crystal & space group & case & method & remark & surface energy [J/m²] & observed \\
\hline
IrNiGe2(100) surface & Pmn21, #31 & t_film = 5.4 Å & PBE & - & 1.5 & - \\
TiFeB2(100) surface & Pmn21, #31 & t_film = 7.5 Å & PET-OMat-S (machine-learned potential) & not the ground state & 3.0 & - \\
Pb2SSe(11-20) surface & P3m1, #156 & t_film = 10.4 Å & PET-MAD-S 1.6 (machine-learned potential) & - & 0.4 & - \\
tetratantalum hafnium pentacarbide(100) surface & C2/m, #12 & t_film = 18.2 Å & PBEsol & - & 3.9 & - \\
WGeSi(010) surface & Cmcm, #63 & t_film = 16.1 Å & PBE & - & 1.8 & - \\
Al2O3 & R3m & (11-20) surface, 6.0 Å film & AM05 & doubtful: it includes the strain energy of another functional's geometry & 1.4 & Al2O3 (phase not stated): mean surface energy 0.905 J/m² (polycrystal) \\
titanium monosilicide(100) surface & Cmmm, #65 & t_film = 7.2 Å & r2SCAN+rVV10 & - & 1.8 & - \\
L10 NiFe(101) surface & P4/mmm, #123 & t_film = 16.5 Å & CHGNet 0.3.0 (machine-learned potential) & - & 1.1 & - \\
IrCo(001) surface & C2/m, #12 & t_film = 17.3 Å & MACE-MPA-0 (machine-learned potential) & - & 2.7 & - \\
LiInAsCl(11-20) surface & R3m, #160 & t_film = 6.3 Å & PBE+D4 & doubtful: it includes the strain energy of another functional's geometry & 0.5 & - \\
alpha-calcium(110) surface & - & t_film = 9.6 Å & PBE & - & 0.5 & - \\
D023 hafnium trialuminide(100) surface & - & t_film = 8.0 Å & r2SCAN+rVV10 & doubtful: it includes the strain energy of another functional's geometry & 2.0 & - \\
iridium oxide(100) surface & P42/mnm, #136 & t_film = 4.5 Å & PBE & - & 1.8 & - \\
WP & P-6m2 & (11-20) surface, 4.8 Å film & PBEsol & - & 2.5 & - \\
Sn3SeTe2(11-20) surface & P-3m1, #164 & t_film = 4.5 Å & PBEsol & doubtful: it includes the strain energy of another functional's geometry & 0.3 & - \\
VNbO4 & P21/c & (010) surface, 7.1 Å film & PBE & doubtful: it includes the strain energy of another functional's geometry & 0.9 & - \\